* TS for inward diffusion of P into the stepped Ru(10-15) surface, 1.0 P/nm², most stable surface site ↔ most stable subsurface site at 2.15–4.3 Å depth: rev-vdW-DF2 maximum displacement of the host atoms 0.45 Å, host strain energy E_strain 3.48 eV
* a-In-Zn-O (cation ratio In:Zn = 1:2), In atom (neighbours O at 2.08, 2.14, 2.15 and 2.18 Å; H at 1.87 Å; nearest metal In at 3.10 Å; 1.87 Å from the defect) at an O vacancy holding two H (charge 0; as two H on metals; the missing O was bonded to 2 In and 2 Zn; nearest metals In at 2.1 Å, Zn at 2.2 Å, Zn at 2.4 Å, In at 2.8 Å and Zn at 3.0 Å): r2SCAN ΔSCF (remark: not checked against measurements; a learned potential made the glass; includes a lasting rearrangement of the glass) In 3d binding energy relative to the average for indium in the defect-free film 0.04 eV